Calculated properties

Compound & Case & Functional & Remark & Transition level above valence band of amorphous In2O3 (+1/0) [eV] \\
\hline
In substituting for Hf near the a-HfO$_2$/a-In$_2$O$_3$ interface & distance to interface 1 = 1.3 Å, in a-HfO$_2$, O coordination number 6 & HISS & one site in one model; a metastable level in HSE06; involves a charge at which the stack's own anions bond to each other; not converged with the cell's size; the same calculation in HSE06 missed its lab check & 2.65 \\